- the gas-phase dissociation CrOBr2 → CrBr2 + O: ωB97M-V//ωB97X-D3(BJ) (remark: not checked against measurements; unsure, as CCSD(T) disagrees) bond dissociation energy at 0 K 4.33 eV